First-principles data

Compound  Symmetry  System  Method  Density of states at the Fermi level [states/(eV atom)]
cobalt disilicide  Fm-3m, cubic  freestanding 2.97-nm-thick (111)-oriented thin film, 29 atomic layers, symmetric Si termination, as-cut d12 = 1.53 Å to the subsurface Si layer  DFT-r2SCAN  0.339